Within GGA-PBEsol, Cu₂ZnGeS₃Te (#1) (P1 atomic arrangement with 42% mixed pairs) is found to have an E_f of -0.4 eV per atom.
Within HSE, CaPb₂Te₃ (#12) is found to have an E_f of -0.9 eV per atom.
Cs₃Rb₂AuBiSb (#160) was studied in GGA-PBEsol, where its E_f equals -0.4 eV per atom.
WPS₅ (#15) was studied in optPBE-vdW (remark: doubtful: it includes the strain energy of another functional's geometry), where its E_f equals -0.3 eV per atom.
Within AM05, InBi₂Se₄ (#55) (remark: doubtful: it includes the strain energy of another functional's geometry) is found to have an E_f of -0.4 eV per atom.
Within r²SCAN, Rb₂NbBr₄I₂ (#139) is found to have an E_f of -1.5 eV per atom.
CoFe₇ (#225) was studied in TM (remark: doubtful: it includes the strain energy of another functional's geometry), where its E_f equals 0.2 eV per atom.
Pb₂SSe (#123) was studied in r²SCAN, where its E_f equals -0.7 eV per atom.
Within GGA-PBEsol, TiNbZn₄ (#216) is found to have an E_f of -0.2 eV per atom.
PtSbSe (Pmn21) was studied in PET-OMAD-S (machine-learned potential), where its E_f equals -0.4 eV per atom.
Al₅Sb₃Te₃ (#25) was studied in GGA-PBEsol, where its E_f equals -0.2 eV per atom.
Mo₂RhAl (#123) was studied in OFR2, where its E_f equals -0.2 eV per atom.
La3Cu2Ga2 (C2/m) was studied in optPBE-vdW (remark: doubtful: it includes the strain energy of another functional's geometry), where its E_f equals -0.4 eV per atom.
Co₂Pt₆Ni (#69) was studied in GGA-PBEsol, where its E_f equals -0.1 eV per atom.
MgY₂Ni₄Ge₃ (#115) was studied in r²SCAN+rVV10 (remark: doubtful: it includes the strain energy of another functional's geometry), where its E_f equals -0.6 eV per atom.
Ni₃AuCu₂Sb₂ (#38) was studied in r²SCAN, where its E_f equals 0.0 eV per atom.